According to PBEsol on r²SCAN geometries, Ge substituted at the W position in non-crystalline W39Si23N38 (average over sites) (remark: not checked against measurements; a learned potential made the glass; other atoms move most in some hops; some hops don't start from their lowest state; some hops end in hardly any well; some hops differ from the host atom's; sites were chosen for an easy hop of the host's atom) has a ΔQ relative to W self-diffusion (ΔEm − Eb, vacancy mechanism, Eb > 0 for attraction) of -1.19 eV.